First-principles data

1. Hf migration in bulk fcc Ir: r2SCAN (remark: this method missed its lab check) energy of the substitutional Hf above the most stable state of Hf there 0.00 eV, energy of the pair of substitutional Hf and a vacancy on Ir sites above the most stable state of Hf there 1.50 eV
2. β-Si$_3$N$_4$(0001) facet functionalized with F at 6.0/nm² and NH at 6.0/nm², ligand transfer F* + SiCl2(CH3)2 → Cl* + SiFCl(CH3)2, which hands Cl to a top Si atom (originally bonded to 3 N and 1 F), simulation cell with a 1.50 nm² cross-section parallel to the surface: rev-vdW-DF2//r2SCAN+rVV10 (remark: not checked against measurements) adsorption energy before reaction (negative if bound) -0.35 eV, reaction energy (from the separated reactants to the separated products) 0.16 eV, reaction energy (from the separated reactants to the adsorbed products, before desorption) -0.27 eV, desorption energy of the gaseous product 0.43 eV
3. precursor complex in the gas-phase ligand metathesis of Pt(CH$_3$)$_2$(CO)$_2$ with AlH$_3$ giving PtH(CH$_3$)(CO)$_2$ and AlH$_2$(CH$_3$), spin singlet: ωB97X-D3(BJ) Pt-C distance (bond that the reaction breaks) 2.08 Å, Pt-C Mayer bond order (bond that the reaction breaks) 0.89, Al-H distance (bond that the reaction breaks) 1.60 Å, Al-H Mayer bond order (bond that the reaction breaks) 0.92, Pt-H distance (bond that the reaction forms) 3.17 Å, Pt-H Mayer bond order (bond that the reaction forms) 0.00
4. aqueous-phase reaction Si(C$_6$H$_5$)(OH)$_2$-OSiH$_3$ + H$_3$PO$_4$ breaking the Si-O bond (cluster model of a low-k film or silane monolayer), 3 extra explicit H2O, [etchant] = 1 M, associative pathway: ωB97M-V/SMD//B3LYP-D4 (remark: this method missed its lab check; the change with temperature is unreliable) Gibbs energy barrier at 80 °C (largest rise from the reactants or any minimum reached first) 77.9 kJ/mol, log10 of the Eyring rate per bond in s⁻¹ (80 °C, 1 mol/L of etchant) 1.3, Gibbs energy barrier at 160 °C (largest rise from the reactants or any minimum reached first) 95.2 kJ/mol, log10 of the Eyring rate per bond in s⁻¹ (160 °C, 1 mol/L of etchant) 1.5